With r2SCAN meta-GGA, we obtain for the (Be(Al) + Zn(Al)) complex in wurtzite AlN in P6₃mc, hexagonal (charge-state-specific ground-state geometry) (remark: not checked against measurements) a relaxation volume ΔV_rel of the -1 charge state, Fermi energy at the valence band edge of -0.7 Å³, a relaxation volume at charge -1, Fermi level at the bottom of the conduction band of -7.4 Å³, a slope of defect formation energy vs. (001) biaxial tensile strain, charge state -1, Fermi level at VBM of -128 meV/%, a dE_f/dε for uniaxial stress ∥ [100] (ε > 0 in tension, q = -1, EF = E_VBM, min. over orientations) of -47 meV/% and a max. dE_f/dε over orientations (uniaxial stress ∥ [100], tensile ε > 0, q = -1, EF = E_VBM) of -44 meV/%.
Calculations on rocksalt Al₀.₆₇Sc₀.₃₃N co-doped with 8.33% Si on the cation sublattice and 8.33% C on the anion sublattice (zero external stress, random alloy modelled by one Al₂₈Sc₁₆Si₄C₄N₄₄ SQS) with r²SCAN+rVV10 yield an average QTAIM atomic charge of Al of 2.52 e, an average QTAIM atomic charge of Sc of 1.88 e, an average QTAIM atomic charge of Si of 2.94 e, an average QTAIM atomic charge of N of -2.31 e and an average QTAIM atomic charge of C of -2.74 e.